First-principles data

r2SCAN gives Sn(Pb) in lead monosulfide (P63/mmc, hexagonal) (site fraction 1/18) a lattice constant a of 4.116 Å, a lattice constant c of 7.331 Å, a mean distance from the doped site to its 6 nearest neighbours of 2.951 Å and a change in volume per atom of -0.371 %. rev-vdW-DF2 gives BiS8Sb3 (Cm, monoclinic) (remark: doubtful) a hole mass (harmonic mean over directions) of 0.360 m_e. HSE06 predicts that Ag2CuSnTe4(100) (I-42m, tetragonal) (15.3 Å thin film) has a density of states within about 0.2 eV of the Fermi level of 0.293 states/eV per atom. r2SCAN gives O(C) (site 2 of 3) in C5FTi6 (C2/m, monoclinic) (site fraction 1/20) a substitution energy of -3.44 eV.